optB88-vdW gives CaWSe₄ (I4₁/a) a mean electron effective mass of 0.79 electron masses.
DFT-PBEsol gives RbCdPO₄ (I-4) a mean electron effective mass of 0.54 electron masses.
PBEsol+D3(BJ) gives ordered Mg₀.₂Cd₀.₈S (I-4) a mean electron effective mass of 0.16 electron masses.
DFT (LDA) gives Zn2PbGeP4 (I-4) a mean electron effective mass of 0.33 electron masses.
DFT-PBEsol predicts that ordered Cs₀.₅K₀.₅Se₀.₅S₀.₅ (P3m1) has a mean electron effective mass of 0.41 electron masses.
EV93 gives Cd₂BeSeTe₂ (P3m1) a mean electron effective mass of 0.15 electron masses.
DFT-r2SCAN gives ordered Mg₀.₅Hg₀.₅S₀.₅Se₀.₂₅Te₀.₂₅ (Cm) a mean electron effective mass of 0.13 electron masses.
AM05 predicts that Mg₅Zn₂O₇ (I4/mmm) has a mean electron effective mass of 0.30 electron masses.
DFT-r2SCAN predicts that CsRbLi4AsP (Pmm2) has a mean electron effective mass of 0.29 electron masses.
rSCAN predicts that CsNaTeBr₄Cl₂ (C2) has a mean electron effective mass of 1.87 electron masses.
DFT-HSE06 gives Hg₃PbSe₄ (P-43m) a mean electron effective mass of 0.34 electron masses.
DFT-PBEsol predicts that Li₂PtS₂ (Cmc2₁) has a mean electron effective mass of 0.66 electron masses.
mBJ predicts that NaSr2LaS4 (P2/m) has a mean electron effective mass of 0.97 electron masses.
WC predicts that ordered Mg₀.₇₅Cd₀.₂₅Te₀.₅S₀.₅ (Cmm2) has a mean electron effective mass of 0.19 electron masses.
DFT-PBEsol predicts that BaPbS₂ (Pm) has a mean electron effective mass of 0.29 electron masses.
DFT-PBEsol predicts that Bi₂ZrO₅ (Cmc2₁) (remark: doubtful) has a mean electron effective mass of 0.50 electron masses.
r²SCAN+rVV10 gives VSn₂I₆ (C2/m) (remark: doubtful) a mean electron effective mass of 1.51 electron masses.
DFT (LDA) gives Sc₂O₂S (P-3m1) a mean electron effective mass of 0.79 electron masses.
r²SCAN+rVV10 predicts that ordered Sn₀.₂₅Si₀.₇₅O₂ (Pmmm) has a mean electron effective mass of 0.38 electron masses.
mBJ gives ordered Sn₀.₅Ge₀.₅S₂ (I-4) a mean electron effective mass of 0.67 electron masses.
DFT-r2SCAN gives NiNb₂O₆ (C2/m) (remark: doubtful) a mean electron effective mass of 4.61 electron masses.
DFT-r2SCAN gives CaHgCl₂ (R-3m) a mean electron effective mass of 0.45 electron masses.
mBJ gives Ga₂Al₂NP₃ (C2) a mean electron effective mass of 0.28 electron masses.
DFT-r2SCAN gives CaAg₂S₂ (I4₁/amd) a mean electron effective mass of 0.24 electron masses.